We ran HSE06 on r2SCAN+rVV10 geometries on a vertical heterostructure of one PtSe2 monolayer on one polar α-In2Se3-type In2Te3 monolayer (2×2 on √3×√3 cells, rotated by 30°, the polar layer strained to fit, the polar layer's dipole towards PtSe2, which lies on its fourfold side) (remark: not checked against measurements) and found that its conduction band offset (PtSe2's edge minus the polar layer's) is -0.508 eV and its conduction band edge of PtSe2 relative to the vacuum below the polar layer is -5.089 eV.
When a vertical heterostructure of one PtS2 monolayer on one polar α-In2Se3-type Al2Te3 monolayer (2×2 on √3×√3 cells, rotated by 30°, the polar layer strained to fit, the polar layer's dipole away from PtS2, which lies on its sixfold side) is calculated with r2SCAN+rVV10 (remark: not checked against measurements), the conduction band offset (PtS2's edge minus the polar layer's) is 0.245 eV and the conduction band edge of PtS2 relative to the vacuum below the polar layer is -3.043 eV.